Calculated properties

* Si1 Te1 (Cmc2₁): r2SCAN+D4 total magnetic moment per atom 0.00 μB/atom
* C1 Rh3 Y1 (Pm-3m): phonons alone in r2SCAN, at 300 K mean free path of conduction electrons at room temperature with the r2SCAN meta-GGA 46.6 nm